First-principles data

ZnTiAg2 [Fm-3m]
functional: DFT-PBE
density of states N(E) averaged over approximately E_F ± 0.2 eV: 0.512 states/eV per atom
Fermi-surface average of v_F: 4.040 10⁵ m/s

Cu2PdSn [P21/m, monoclinic], under biaxial strain of +0.5% in the (001) plane
functional: TPSS
density of states N(E) averaged over approximately E_F ± 0.2 eV: 0.353 states/eV per atom